Computed values

amorphous indium gallium zinc oxide with an atomic ratio of In:Ga:Zn = 4:1:1, H atom (neighbours Zn at 1.64 Å (which has 3 O), In at 2.06 Å (6 O); nearest O at 2.56 and 2.63 Å; H at 2.09 Å) at an O vacancy holding two H (charge 0; as two H on metals; the missing O was bonded to 3 In and 1 Zn; nearest metals In at 2.2 Å, Zn at 2.2 Å, In at 2.3 Å, In at 2.5 Å and Ga at 3.2 Å) / LAK on r²SCAN geometries (remark: such values missed their lab check, which had only other elements; a learned potential made the glass) / nuclear quadrupole coupling constant C_Q of ²H: 0.049 MHz / ηQ: 0.49
amorphous Ga-Zn oxide (Ga:Zn = 5:1), O atom (bonded to 3 Ga; 3.46 Å from the defect) at an O vacancy holding two H (charge +2; as one H on metal and a hydroxyl; the missing O was bonded to 2 Ga and 1 Zn; nearest metals Ga at 1.8 Å, Ga at 2.1 Å, Zn at 2.5 Å, Ga at 2.9 Å and Ga at 3.1 Å) / r2SCAN (remark: such values missed their lab check; a learned potential made the glass) / nuclear quadrupole coupling constant C_Q of ¹⁷O: 5.28 MHz / ηQ: 0.84
Ge(100)-(2×1), with one Cl on each dimer atom, after replacing 3.1 Cl per nm² by F, reaction Cl(surface) + 1/2 F2(g) → F(surface) + 1/2 Cl2(g), 1.28 nm² cell / HSE06//r²SCAN+rVV10 (remark: r2SCAN+rVV10 missed its lab check on metals) / avg. reaction energy, zero to current coverage: -1.60 eV
titanium monosilicide (TiSi) (Pnma), diffusion of interstitial P, at the highest saddle for diffusion along [010], P next to 2 Ti and 2 Si / r2SCAN (remark: rough, from a coarse k-mesh) / relaxation volume ΔV_rel: 21.2 Å³
single Zn atom adsorbed at an A-type, square-microfaceted step of Au(111) / r²SCAN+rVV10 (remark: this method missed its lab check on barriers) / terrace hopping barrier, upper terrace: 0.119 eV / barrier to adatom hopping along the ascending step edge, on the lower terrace side: 0.539 eV / energy barrier for an adatom at the upper step edge to hop down to the lower terrace: 0.162 eV / ES barrier for descent by hopping, E_saddle(step) − E_saddle(terrace): -0.064 eV / step-edge exchange barrier for downward transport, referenced to the adatom at the upper edge: 0.057 eV / Schwoebel barrier for exchange at the step edge (descent saddle less terrace saddle): -0.170 eV
surface reaction (CH3)2NNH2* → N(CH3)2* + NH2* on the (110) facet of Mo precovered with 2.3 acac nm⁻², 1.75 nm² cell, acac: acetylacetonate / r²SCAN+rVV10//rev-vdW-DF2 (remark: the same calculation in rev-vdW-DF2 missed its lab check on clean surfaces' barriers; the layer has a lower arrangement that the search missed) / ETS − EIS, with the adsorbed reactant as initial state: 0.52 eV
clean Cu(111), one impact of a neutral 25 eV O atom, incident along the normal, on a line that passes 0.71 Å from Cu at the top and 1.90 Å from Cu at the top, slab at 0 K, depths below the host's highest atom, negative above it / r²SCAN molecular dynamics (remark: the total energy wasn't well conserved; one trajectory, not a mean) / E_kin of the projectile at 20.6 fs: 12.14 eV / E_kin of the projectile at 26 fs: 12.35 eV / E_kin of the projectile at 30.9 fs: 13.87 eV / E_kin of the projectile at 36 fs: 12.24 eV / E_kin of the projectile at 46.4 fs: 11.17 eV / E_kin of the projectile at 51.9 fs: 10.01 eV
gaseous Hf(NiPr2)(OMe)3, name: (diisopropylamido)trimethoxohafnium / PBE0-D3(BJ)//ωB97X-D3(BJ) (remark: not checked against measurements; the ion is at best metastable) / adiabatic electron affinity (AEA): -0.61 eV / negative-ion vertical detachment energy: 0.48 eV
magnesium oxide (MgO), Mg-site vanadium, charge +3, atom: O with 1 V at 1.90 Å and 5 Mg at 2.16 to 2.40 Å, 1.9 Å from the defect / PBEsol ΔSCF on r²SCAN geometries (remark: such values missed their lab check; less sure, as charge may have moved towards the hole) / O 1s core-level binding energy shift from the defect-free crystal: 1.80 eV
silicon (Si), complex of a substitutional C dopant and a substitutional N dopant, net spin 1 μB at charge 0 and 0 μB at charge -1 / DD-r²SCAN (remark: such values missed their lab check) / PL FWHM (0 K, electron capture, initial charge 0): 0.15 eV / PL FWHM (0 K, hole capture, initial charge -1): 0.15 eV
cubic scandium oxide (Ia-3), Sc-site Zr, on the Sc site with 6 O neighbours at a mean 2.12 Å, net spin 0 μB at charge +1 and 1 μB at charge 0 / r2SCAN (remark: one charge is never the lowest (negative U)) / ΔQ in the one-dimensional configuration coordinate diagram (+1/0): 2.24 amu^½ Å / maximum displacement of any atom between the q = +1 and q = 0 geometries: 0.15 Å
V_O+N near the a-Al2O3/ZnO(11-20) interface, 0.5 Å into the amorphous Al2O3 from interface 1 / TASK (remark: one site in one model; a metastable level in HSE06; the glass itself may hold the carrier; the defect moves or rebonds away from this site; includes a wider rearrangement of the stack; the same calculation in HSE06 missed its lab check) / +5/+4 trap level above the ZnO valence band edge: 0.08 eV
(Mg, Ti) co-doped layered hexagonal GaN with 16.7% Mg and 16.7% Ti on the cation sites, layers held flat, clamped to the wurtzite phase's (0001) plane at 0% biaxial strain, one quasi-random Ga32Mg8Ti8N48 cell / HSE06 on r²SCAN+rVV10 geometries (remark: not checked against measurements) / valence band offset (this phase's VBM minus the wurtzite film's, aligned on the anions): 0.43 eV / ΔEc (conduction-band edge minus that of the wurtzite film, anion-referenced): -0.13 eV
one Ne atom on free-standing graphene with a trivacancy / r²SCAN+rVV10 (remark: r2SCAN+rVV10 missed its lab check on the few such cases measured) / permeation transition-state energy relative to the gas phase: 2.64 eV / energy of the physisorbed state relative to the separated adsorbate and surface: -0.066 eV
initially bare CoSi2(111), ending in a Si-Co-Si trilayer, after adsorbing 0.9 S per nm², removal of one surface atom as SiS(g), 1.10 nm² cell / rev-vdW-DF2//r²SCAN+rVV10 (remark: not checked against measurements; an upper bound) / energy cost of removal at the easiest site found, with any ligands abstracted from the surface: 3.89 eV
PtAl2 (Fm-3m), free-standing 0.79 nm thick (100) film, 5 atomic layers, both faces Al-terminated / RPBE on rescaled r²SCAN geometries (remark: this method missed its lab check on elements' work functions) / work function Φ: 3.76 eV
amorphous SiO2 with a free OH density of 1.4 nm⁻², etch step (*O)2SiF2 + HF(g) → (*O)SiF3 + *OH (HF breaking the Si-O back bond; once the site has reacted with 1 HF), at the Si that starts bonded to F at 1.58, F at 1.58, O at 1.59 and O at 1.61 Å, whose 1.59 Å bond breaks, 1.45 nm² cell / r²SCAN+rVV10 (remark: one patch of a glass that a learned potential made; one site of one small amorphous model; other bonds change too; the product has a lower form; the surface is metastable, as it has a lower form) / bond length d_Si–F in the product for the bond formed in the reaction: 1.56 Å / bond length d_O–H in the product for the bond formed in the reaction: 0.96 Å
zinc-blende boron arsenide, complex of As on the B site and B-site Si, in its lowest form at each charge / HSE06 (remark: the pair may not be bound; not checked against measurements) / change in charged-state formation energy at EF = VBM, q = +1, hydrostatic ΔV/V = -1.5%: 436 meV / change in charged-state formation energy at EF = VBM, q = +1, hydrostatic ΔV/V = +1.5%: -425 meV / formation enthalpy change of the defect in charge state +1 with uniaxial loading along [110] to -1% strain, preferred orientation, Fermi energy at the valence-band edge: 249 meV
zinc sulfide (ZnS) (F-43m), Zn-site S at a perfect (undissociated) screw dislocation, Burgers vector 1/2⟨110⟩, line along ⟨110⟩, core structure: shuffle set, in the middle of a six-membered ring, one defect per 15.2 Å of line / r2SCAN (remark: this method missed its lab check in Si; the core shifts or is rebuilt, so it depends on the defects' spacing) / Eb to the dislocation (Eb > 0 attractive), EF − E_VBM = 0.12 eV: 1.85 eV / Eb to the dislocation (Eb > 0 attractive), EF − E_VBM = 2.52 eV: 3.05 eV
uncovered TiN(100) surface, reaction InMe2* → InMe* + Me* (further dissociation; following InMe3 → InMe2* + Me*; the grafted In is bonded to one N of the surface), 1.16 nm² cell / r²SCAN+rVV10 (remark: its electronic state is in doubt; the reference surface relaxed to a lower form) / ΔZPE‡: -0.03 eV / zero-point vibrational contribution to the energy of reaction: -0.02 eV
C (Fd-3m), In on C's site, charge +1, spin 1, about C3v symmetry, nucleus: C with 4 C at 1.52 to 1.55 Å, 2.28 Å from the atom with the most spin, mean of 6 alike / DD-PBE0 on HSE06 geometries / carbon-13 contact hyperfine coupling: 11.0 MHz / ¹³C anisotropic hyperfine parameter b (A∥ = a + 2b): 2.77 MHz / Voronoi spin population of the atom: 0.039 electrons
H_i in a-In-Ga-O (In:Ga = 2:1), 180-atom sample no. 6 / HSE06 + transition-state theory with r²SCAN prefactors (remark: a learned potential made the glass; the activation energy is too high, to judge by measurements) / log₁₀(D / cm² s⁻¹) in charge state +1 at 300 °C: -13.2
aluminum nitride (AlN), complex of Al-site Si and an Al monovacancy, net spin 2 μB at charge 0 and 1 μB at charge -1 / r2SCAN (remark: from an extrapolated curve; such barriers missed their lab check, and real ones can be far lower) / Eb,p (classical, CC diagram, q = -1 before capture): 0.56 eV
ordered In0.25Al0.75As (P-43m), interstitial Mo atom, an ordered alloy, in the growth that favours it most, with chemical potentials relative to the elements of -0.12 eV for Mo / r²SCAN with HSE06 band edges (remark: a lower state may be missing; an unsure finite-size correction; not checked against measurements) / formation energy in the +3 charge state with the Fermi level at the valence band maximum: 1.88 eV